Computed values

| formula | case | method | remark | log10 of the Cu(111)/SiO2 uptake rate ratio at 150 °C | log10 of the Cu(111)/SiO2 uptake rate ratio at 250 °C |
|---|---|---|---|---|---|
| bare Cu(111) vs. a-SiO2 (4.1 OH/nm²) | initial uptake of (cyclopentadienyl)tris(dimethylamido)hafnium after the inhibitor (dimethylamino)trimethylsilane (100 Pa; a full layer wherever it stays), at 10 Pa precursor | transition-state theory on rev-vdW-DF2//r2SCAN+rVV10 (no better than guessing on published processes) | this method missed its lab check on sticking probabilities; first steps on ideal surfaces, not a film's selectivity; one patch of a glass that a learned potential made; the slab has a lower form; this approach missed its lab check on selectivity; uptake on Cu(111) may be too high; uptake on SiO2 is rough | 32.4 | 26.7 |